AuBr [P4_2/ncm, tetragonal], -1.6% (001) biaxial strain; rev-vdW-DF2; energy relative to the unstrained cell: 1.887 meV/atom; mean in-plane stress, positive in tension: -0.735 GPa
W4S5Se3 [Pm, monoclinic], under biaxial strain of +1% in the (001) plane, other dimensions fixed; PET-OMAD-S+D3(BJ) (machine-learned potential); energy relative to the unstrained cell: 3.245 meV/atom; mean in-plane stress, positive in tension: 2.929 GPa
CdHgSTe [P3m1], -1% biaxial strain in the (0001) plane; SevenNet-l3i5 (machine-learned potential); energy relative to the unstrained cell: 1.237 meV/atom; mean in-plane stress, positive in tension: -0.633 GPa
MoSe2, sheet, -3% biaxial strain in its plane; GFN1-xTB (tight binding); energy relative to the unstrained cell: 18.05 meV/atom; mean in-plane stress, positive in tension: -3.106 N/m